Computed values

Crystal & Symmetry & Case & Theory & Vacuum work function [eV] \\
\hline
Pt₃V & P2₁/m & (100) surface plane, t_film = 9.4 Å & MGGAC & 5.31 \\